DFT results

[r²SCAN] tetragonal MoB, uniaxial [001] strain of -3%: average lateral strain = 0.806 %